compound, case, functional, remark, ground-state partial charge on Zr from Bader analysis [e], Bader charge of Zr with the core hole (hole charge included) [e]
"hydroxylated monoclinic ZrO2(-111), with 4.5 bridging OH per nm²", "surface Zr atom (bonded to 6 O, and to N of the adsorbate; 1.6 Å below the adsorbate-free surface's top heavy atom) beside intact adsorbed NH3, coverage 0.75 per nm²", r²SCAN on r²SCAN+rVV10 geometries, a bond of the surface opens, 2.65, 2.71